Simulation summary

Compound; Symmetry; System; Functional; Remark; Surface energy [J/m²]; experiment
rhombohedral SmNdO3(11-20) surface; R-3; -; r2SCAN+rVV10; -; 1.34; -
hexagonal Ca2BaSbN(10-11) surface; P63/mmc; -; DFT-r2SCAN; may be polar; 0.82; -
Zn11Pb; I41/amd; (310) surface; DFT-r2SCAN; -; 0.77; -
cubic MoHfRbCsN4(221) surface; P213; -; DFT-r2SCAN; perhaps lowered by a distortion; 1.25; -
tetragonal SrLiO(001) surface; P4/nmm; -; DFT-r2SCAN; -; 0.59; -
monoclinic ordered Ba0.5Ca0.5N2(111) surface; C2/m; -; DFT-r2SCAN; -; 0.38; -
CaGa2As2; R-3m; (10-14) surface; r2SCAN+rVV10; -; 0.66; -
tetragonal YGe2(107) surface; I41/amd; -; DFT-PBEsol; -; 0.70; -
orthorhombic SmPN2(001) surface; Pmmn; -; DFT-r2SCAN; -; 0.36; -
tetragonal MoV2H(102) surface; I-4m2; -; DFT-r2SCAN; -; 2.58; -
tetragonal Pd4S(100) surface; P-421c; -; DFT-r2SCAN; perhaps lowered by a distortion; 1.20; -
tetragonal MgLiCs3Se2I2(001) surface; I-4m2; -; r2SCAN+rVV10; -; 0.35; -
V2Mo; P-3m1; (11-20) surface; DFT-r2SCAN; -; 2.85; -
orthorhombic TaZrYN4(001) surface; Pnma; -; DFT-PBEsol; -; 1.66; -
pyrochlore Ta2Pb2O7(111) surface; Fd-3m; -; DFT-r2SCAN; -; 0.62; -
rhombohedral UPb6O12(01-12) surface; R3; -; DFT-r2SCAN; -; 0.34; -
ScV4C4H; I4/m; (110) surface; DFT-r2SCAN; -; 2.02; -
trigonal GaInTeO6(10-11) surface; P312; -; DFT-r2SCAN; may be polar; 1.39; -
monoclinic Ga3Ba3N5(100) surface; C2/c; -; DFT-r2SCAN; -; 0.62; -
rhombohedral Gd4Ba3O9(01-12) surface; R32; -; DFT-r2SCAN; perhaps lowered by a distortion; 0.85; -
YSi2; P6/mmm; (10-11) surface; DFT-r2SCAN; -; 0.61; -
Ba3Au4Ga4; Immm; (114) surface; DFT-r2SCAN; -; 0.60; -
CsTaF6; R-3; (14-50) surface; r2SCAN+rVV10; -; 0.21; -
tetragonal ReRb3O5(100) surface; P-421m; -; DFT-r2SCAN; -; 0.34; -
tetragonal CuCsGeTe3(100) surface; P4cc; -; DFT-r2SCAN; -; 0.13; -
wurtzite ZnSe(11-20) surface; -; -; r2SCAN+rVV10; -; 0.51; ZnSe (F-43m): surface energy = 0.6 J/m² ((110) face, fracture energy, fracture experiments)
alpha-Ta3Ge(100) surface; -; -; DFT-r2SCAN; -; 2.64; -
tetragonal Cu8Ba3TlTe2Se6(112) surface; P4/mmm; -; DFT-r2SCAN; -; 0.31; -
tetragonal MoNbGeSi3(110) surface; P4mm; -; DFT-r2SCAN; -; 1.99; -
Zn2AsI; I-42d; (211) surface; r2SCAN+rVV10; -; 0.55; -
tetragonal InZn2AgTe4(110) surface; I-4; -; r2SCAN+rVV10; may be polar; 0.46; -
tetragonal CuCoZr2Ge2(213) surface; I-42d; no spin; DFT-r2SCAN; may be polar; 2.14; -